DFT results

According to r²SCAN+D3(BJ), SbCl5 (antimony pentachloride) in P6_3/mmc (external pressure of 1.5 GPa) (remark: doubtful) has a harmonic average of the effective mass of holes over crystal directions of 3.177 m0.